Simulation summary

Calculations on monoclinic As$_2$S$_3$ (P2$_1$/m) (constrained to the Sb$_2$S$_3$ lattice) with DFT (LDA) yield a hole mass (harmonic mean over directions) of 0.439 m_e. Calculations on monoclinic GeHf$_2$O$_8$Si (P2/m) (constrained to the Hf$_2$SnSiO$_8$ lattice) with MS1 yield a hole mass (harmonic mean over directions) of 1.832 m_e. With r2SCAN+rVV10, we obtain for SiTe (Cmc21) (+1.5% uniaxial strain along [001], other dimensions held) (remark: doubtful) a hole mass (harmonic mean over directions) of 0.395 m_e. With optB88-vdW, we obtain for monoclinic Al$_8$As$_3$PSb$_4$ (C2) (under uniaxial strain of -0.75% in the [010] direction) a hole mass (harmonic mean over directions) of 0.248 m_e.